Computed values

An O atom (bonded to 3 Ga; to 4 Ga without the defect; 3.99 Å from the defect) at an O vacancy holding one H (charge -1; as H on metal; the missing O was bonded to 2 Ga and 1 Zn; nearest metals Ga at 1.7 Å, Zn at 2.0 Å, Ga at 2.5 Å, Zn at 3.0 Å and Ga at 3.1 Å) in non-crystalline Ga-Zn oxide of metal composition Ga:Zn = 2:1 was studied in DFT (r2SCAN) (remark: such values missed their lab check; a learned potential made the glass; metals trap two of the electrons), where its quadrupole coupling C_Q of ¹⁷O equals 4.83 MHz and its field-gradient asymmetry η equals 0.50. An O atom (bonded to 2 In and 1 Zn; 3.60 Å from the defect) at interstitial H (charge -1; as a hydroxyl; nearest metals Zn at 2.5 Å, In at 2.8 Å, Zn at 2.9 Å, Zn at 3.1 Å and In at 3.1 Å) in non-crystalline In-Zn oxide of metal composition In:Zn = 1:2 was studied in LAK on r²SCAN geometries (remark: such values missed their lab check; a learned potential made the glass; it may ionize in a larger cell; metals trap two of the electrons, and in HSE06 such forms are almost never as stable as charge +1), where its quadrupole coupling C_Q of ¹⁷O equals 4.42 MHz. An O atom (bonded to 2 In and 2 Zn; 3.59 Å from the defect) at an O vacancy with one H 4.6 Å away (charge +1; as H on metal; the missing O was bonded to 1 In and 3 Zn; the metals nearest to the vacant site are Zn at 1.9 Å, Zn at 2.3 Å, In at 2.6 Å, Zn at 2.9 Å and Ga at 3.2 Å) in amorphous InGaZnO4 (cooled at 270 K/ps) was studied in HSE06 on r²SCAN geometries (remark: such values missed their lab check; a learned potential made the glass; includes a lasting rearrangement of the glass), where its quadrupole coupling C_Q of ¹⁷O equals -2.07 MHz. An O atom (bonded to 1 Ga and 3 Zn; 2.89 Å from the defect) at interstitial H (charge -1; as a hydroxyl; nearest metals Zn at 2.5 Å, Ga at 2.5 Å, Zn at 2.5 Å, Ga at 2.6 Å and Ga at 3.0 Å) in non-crystalline Ga-Zn oxide of metal composition Ga:Zn = 1:1 was studied in LAK on r²SCAN geometries (remark: such values missed their lab check; a learned potential made the glass; metals trap two of the electrons; includes a lasting rearrangement of the glass), where its quadrupole coupling C_Q of ¹⁷O equals 4.40 MHz. Within DFT (r2SCAN), an O atom (neighbours Zn at 1.92 Å (which has 3 O), Zn at 1.99 Å (4 O), Zn at 2.00 Å (4 O), Zn at 2.06 Å (3 O); 2.91 Å from the defect) at an O vacancy holding two H (charge 0; as two H on metals; the missing O was bonded to 2 Ga and 1 Zn; nearest metals Ga at 1.8 Å, Zn at 2.0 Å, Ga at 2.8 Å, Zn at 3.2 Å and Zn at 3.3 Å) in non-crystalline Ga-Zn oxide of metal composition Ga:Zn = 1:5 (remark: such values missed their lab check; a learned potential made the glass; includes a lasting rearrangement of the glass; the sign means little, as η is near 1) is found to have a quadrupole coupling C_Q of ¹⁷O of -2.26 MHz and a field-gradient asymmetry η of 0.99. Within HSE06 on r²SCAN geometries, an O atom (bonded to 2 In and 1 Ga; 3.24 Å from the defect) at an O vacancy (charge 0; the missing O was bonded to 1 In and 2 Ga; nearest metals Ga at 1.6 Å, In at 1.7 Å, Ga at 2.2 Å, Zn at 2.9 Å and In at 3.1 Å) in amorphous In-Ga-Zn oxide (In:Ga:Zn = 2:3:1) (remark: such values missed their lab check; a learned potential made the glass) is found to have a quadrupole coupling C_Q of ¹⁷O of 5.26 MHz. Within LAK on r²SCAN geometries, an O atom (bonded to 1 In and 2 Ga; 3.15 Å from the defect) at an O vacancy holding one H (charge +1; as H on metal; the missing O was bonded to 1 In, 1 Ga and 1 Zn; nearest metals Zn at 2.0 Å, Ga at 2.0 Å, In at 2.9 Å, Ga at 3.1 Å and Ga at 3.2 Å) in amorphous In-Ga-Zn oxide (In:Ga:Zn = 1:2:1) (remark: such values missed their lab check; a learned potential made the glass) is found to have a quadrupole coupling C_Q of ¹⁷O of 6.12 MHz. An O atom (bonded to 2 In and 1 Zn at 1.92 to 2.09 Å) in non-crystalline In-Zn oxide of metal composition In:Zn = 5:1 (quenched, defect-free, sample ID 6) was studied in HSE06 on r²SCAN geometries (remark: such values missed their lab check; a learned potential made the glass), where its quadrupole coupling C_Q of ¹⁷O equals 4.99 MHz.